crystal  case  method  remark  result
decomposition step of surface-bound cyclic C(CHO)CHCHCHCH to cyclic C(CO)CHCHCHCH plus adsorbed H on Rh(100)  -  harmonic transition-state theory on rev-vdW-DF2  this method missed its lab check on barriers  log10(kf/s⁻¹) at 200 °C 6.7; log10(kf/s⁻¹) at 300 °C 7.8; log10(kf/s⁻¹) at 400 °C 8.6; log₁₀(k_−1/s⁻¹), reverse step, per site with θ = 1 for each reacting adsorbate, T = 300 °C 6.6
the reaction (CH3)3CNH2* → (CH3)3CNH* + H* on Hf/N-terminated HfN(100)  -  harmonic transition-state theory on optB88-vdW//rev-vdW-DF2  the same calculation in rev-vdW-DF2 missed its lab check on barriers; the barrier may be too low, as DFT didn't follow the whole path  log10(kf/s⁻¹) at 200 °C 3.1; log10(kf/s⁻¹) at 300 °C 4.8; log10(kf/s⁻¹) at 400 °C 5.9; log₁₀(k_−1/s⁻¹), reverse step, per site with θ = 1 for each reacting adsorbate, T = 300 °C -2.1; log10 of the reaction probability per gas-surface collision at 300 °C -0.6
the reaction HCOOH* → HCOO* + H* on Ru(0001) precovered with 1.9 (Cp) per nm²  1.59 nm² cell  harmonic transition-state theory on optB88-vdW//rev-vdW-DF2  the same calculation in rev-vdW-DF2 missed its lab check on clean surfaces' barriers  log10(kf/s⁻¹) at 200 °C 13.0; log10(kf/s⁻¹) at 300 °C 13.1; log10(kf/s⁻¹) at 400 °C 13.1; log₁₀(k_−1/s⁻¹), reverse step, per site with θ = 1 for each reacting adsorbate, T = 300 °C 1.1
bond-breaking step Mo(CH2CHCH2)4* → Mo(CH2CHCH2)3(CH2CHCH)* + hydrogen adatom on molybdenum (110) with a preadsorbed NH density of 9.1 nm⁻²  periodic surface cell of 1.75 square nanometres  harmonic transition-state theory on r2SCAN+rVV10//rev-vdW-DF2  the same calculation in rev-vdW-DF2 missed its lab check on clean surfaces' barriers; the layer rearranges into a higher form than its reference, and a lower one may exist; the layer has a lower arrangement that the search missed; a lower path may have been missed; may be too fast, as any rise to the separated fragments isn't counted  log10(kf/s⁻¹) at 200 °C 4.3; log10(kf/s⁻¹) at 300 °C 5.9; log10(kf/s⁻¹) at 400 °C 7.0
H transfer from adsorbed CH3CH(CH2)NC(CH2)NCH(CH3)CH3 to the Ni/Si-terminated NiSi(010) surface (unit cell with b < a < c) to give CH3CH(CH3)NC(CH2)NCH(CH2)CH2* and H*  -  harmonic transition-state theory on optB88-vdW//rev-vdW-DF2  the same calculation in rev-vdW-DF2 missed its lab check on barriers; the surface itself rearranges  log10(kf/s⁻¹) at 200 °C 2.6; log10(kf/s⁻¹) at 300 °C 4.4; log10(kf/s⁻¹) at 400 °C 5.6
reaction Ir(C2H4)2(Cp)* → Ir(C2H4)2* + (Cp)* on Ir(211) precovered with 7.7 CO per nm²  periodic surface cell of 1.82 square nanometres  harmonic transition-state theory on optB88-vdW//rev-vdW-DF2  the same calculation in rev-vdW-DF2 missed its lab check on clean surfaces' barriers; the barrier may be too high, as the path starts above the reactants' lowest state; DFT didn't follow the whole path; may be too fast, as any rise to the separated fragments isn't counted  log10(kf/s⁻¹) at 200 °C -15.4; log10(kf/s⁻¹) at 300 °C -10.5; log10(kf/s⁻¹) at 400 °C -7.1; log10 of the unblocked reaction probability per gas-surface encounter at 300 °C (no blocking by the layer) -15.0
elementary step cyclo[C(CH3)CH2CH2CH2CH2]* → cyclo[C(CH3)CH2CH2CH2CH]* + H* on D0₂₃-type ZrAl3(110) with Al termination  -  harmonic transition-state theory on r2SCAN+rVV10//rev-vdW-DF2  the same calculation in rev-vdW-DF2 missed its lab check on barriers  log10(kf/s⁻¹) at 200 °C 3.1; log10(kf/s⁻¹) at 300 °C 4.8; log10(kf/s⁻¹) at 400 °C 6.1; log₁₀(k_−1/s⁻¹), reverse step, per site with θ = 1 for each reacting adsorbate, T = 300 °C 4.9
AlCl3* → AlCl2* + Cl* on Br-precovered, Al-terminated Al3Ta(110) (7.2 Br/nm²)  periodic surface cell of 1.4 square nanometres  harmonic transition-state theory on RPBE//rev-vdW-DF2  the surface itself rearranges; the layer has a lower arrangement that the search missed; may include a further rebuilding of the surface; may be too fast, as any rise to the separated fragments isn't counted; the reactant is unbound in this method, so this means little  log10(kf/s⁻¹) at 200 °C 4.0; log10(kf/s⁻¹) at 300 °C 5.4; log10(kf/s⁻¹) at 400 °C 6.4
the reaction Al(C2H5)F2* → Al(C2H5)F* + F* on Al-terminated Ni2Al3(10-11)  -  harmonic transition-state theory on r2SCAN+rVV10//rev-vdW-DF2  the same calculation in rev-vdW-DF2 missed its lab check on barriers  log10(kf/s⁻¹) at 200 °C 7.0; log10(kf/s⁻¹) at 300 °C 8.1; log10(kf/s⁻¹) at 400 °C 8.9; log₁₀(k_−1/s⁻¹), reverse step, per site with θ = 1 for each reacting adsorbate, T = 300 °C 10.7; log10 of the reaction probability per gas-surface collision at 300 °C 0.0
*AlHF → *AlH + *F on the Al/Ru-terminated RuAl(110) facet  -  harmonic transition-state theory on rev-vdW-DF2  this method missed its lab check on barriers  log10(kf/s⁻¹) at 200 °C -1.4; log10(kf/s⁻¹) at 300 °C 1.0; log10(kf/s⁻¹) at 400 °C 2.8; log₁₀(k_−1/s⁻¹), reverse step, per site with θ = 1 for each reacting adsorbate, T = 300 °C 12.7
the reaction HCHO* → CH2* + O* on Si-terminated HfSi(210) (axes b < c < a)  -  harmonic transition-state theory on optB88-vdW//rev-vdW-DF2  the same calculation in rev-vdW-DF2 missed its lab check on barriers  log10(kf/s⁻¹) at 200 °C 6.5; log10(kf/s⁻¹) at 300 °C 7.8; log10(kf/s⁻¹) at 400 °C 8.6; log₁₀(k_−1/s⁻¹), reverse step, per site with θ = 1 for each reacting adsorbate, T = 300 °C -7.4; log10 of the reaction probability per gas-surface collision at 300 °C 0.0
reaction Ni(tmeda)Cl2* → Ni(tmeda)Cl* + Cl* on Al-terminated NiAl(100)  tmeda: tetramethylethylenediamine  harmonic transition-state theory on RPBE//rev-vdW-DF2  may be bound too weakly, as this method favours another spin; it probably has a faster way to split  log10(kf/s⁻¹) at 200 °C 11.8; log10(kf/s⁻¹) at 300 °C 11.9; log10(kf/s⁻¹) at 400 °C 12.0; log₁₀(k_−1/s⁻¹), reverse step, per site with θ = 1 for each reacting adsorbate, T = 300 °C 8.3; log10 of the reaction probability per gas-surface collision at 300 °C 0.0
reaction CH4* → CH3* + H* on Si-terminated tetragonal WSi2(112) precovered with 4.8 CH3 per nm²  periodic surface cell of 1.24 square nanometres  harmonic transition-state theory on r2SCAN+rVV10//rev-vdW-DF2  the same calculation in rev-vdW-DF2 missed its lab check on clean surfaces' barriers  log10(kf/s⁻¹) at 200 °C -11.7; log10(kf/s⁻¹) at 300 °C -7.8; log10(kf/s⁻¹) at 400 °C -5.1; log₁₀(k_−1/s⁻¹), reverse step, per site with θ = 1 for each reacting adsorbate, T = 300 °C 0.3; log10 of the unblocked reaction probability per gas-surface encounter at 300 °C (no blocking by the layer) -19.8
the reaction AlH2(N(CH3)3)* → AlH(N(CH3)3)* + H* on Pt(111)  -  harmonic transition-state theory on RPBE//rev-vdW-DF2  a pose with a barely broken bond is lower; the path may rise further; only an estimate, as no saddle converged  log10(kf/s⁻¹) at 200 °C 9.7; log10(kf/s⁻¹) at 300 °C 10.2; log10(kf/s⁻¹) at 400 °C 10.6; log₁₀(k_−1/s⁻¹), reverse step, per site with θ = 1 for each reacting adsorbate, T = 300 °C -16.5
reaction Ti(N(CH3)2)2Cl2* → Ti(N(CH3)2)2Cl* + Cl* on Si-terminated C54-TiSi2(111) precovered with 3.7 N(CH3)2 per nm²  periodic surface cell of 1.36 square nanometres  harmonic transition-state theory on r2SCAN+rVV10//rev-vdW-DF2  the same calculation in rev-vdW-DF2 missed its lab check on clean surfaces' barriers; the saddle has no imaginary mode on a rigid slab; the surface itself rearranges; the layer rearranges into a higher form than its reference, and a lower one may exist; may be too fast, as any rise to the separated fragments isn't counted  log10(kf/s⁻¹) at 200 °C -9.5; log10(kf/s⁻¹) at 300 °C -6.0; log10(kf/s⁻¹) at 400 °C -3.6; log10 of the unblocked reaction probability per gas-surface encounter at 300 °C (no blocking by the layer) -19.3
C–SiH2 bond scission in cyclo[CH(SiH2)CHCHCHCH]* giving (Cp)* + SiH2* on Mo/Si-terminated tetragonal MoSi2(110)  -  harmonic transition-state theory on optB88-vdW//rev-vdW-DF2  the same calculation in rev-vdW-DF2 missed its lab check on barriers  log10(kf/s⁻¹) at 200 °C 6.9; log10(kf/s⁻¹) at 300 °C 8.1; log10(kf/s⁻¹) at 400 °C 9.0; log₁₀(k_−1/s⁻¹), reverse step, per site with θ = 1 for each reacting adsorbate, T = 300 °C 8.5